Computed values

Compound  Space group  Functional  Remark  Excess enthalpy over a mechanical mixture of I-4 Ag2HgGeTe4 and I-4 Ag2HgGeS4 [meV per atom]
Ag2HgGeTe2S2  C2  PBEsol+D3(BJ)  doubtful: it includes the strain energy of another functional's geometry  24.73